First-principles data

Si4CGe3 (I-42m), N_C center, 1 in every 8 substituted by DFT (r2SCAN) => lattice parameter along the a axis 5.265 angstrom, unit-cell parameter c 10.30 angstrom, average distance from the impurity site to the 4 nearest atoms 1.952 angstrom, per-atom volume change ΔV/V0 -0.158 %